First-principles data

We ran rigid-ion Morse (force field) on the (010) surface of GeSiO4 (space group Cmmm) (12.3 Å film) and found that its surface energy per unit area is 1.85 J m-2.
When a M'-type yttrium orthotantalate(010) slab (5.5 Å film) is calculated with DFT-PBE, the surface energy per unit area is 0.52 J m-2.